Computed values

NiP₂ (Pnnm, No. 58) by DFT (r2SCAN) → CIELAB lightness L* 79, CIELAB a* (+ red, − green) 2, CIE b* -1, C* (CIELAB color) 2
Zr₂Se₂S (Immm, No. 71) by DFT (r2SCAN) → CIELAB lightness L* 60, CIELAB a* (+ red, − green) -3, CIE b* 2, C* (CIELAB color) 4